{"formula": "Hg3S2Te", "sg": "Cc, no. 9", "case": "ordered P1 structure", "xc": "PET-OMat-S (machine-learned potential)", "S-wave velocity of the polycrystalline material [km/s]": 1.391, "ΘD (elastic) [K]": 149.8}
{"formula": "Pb3BiO6", "sg": "R-3", "xc": "BLYP", "heat of formation [eV per atom]": -1.07}
{"formula": "KBaTeF", "sg": "P4/nmm, no. 129", "xc": "GGA-PBEsol", "volume per atom [Å3/atom]": 29.9}
{"formula": "Pd8SeS", "sg": "P-4, no. 81", "case": "uniaxially strained by +0.8% along [100]", "xc": "SevenNet-l3i5 (machine-learned potential)", "total energy per atom referenced to zero strain [meV per atom]": 0.312, "σ_uniaxial (tensile > 0) [GPa]": 0.790}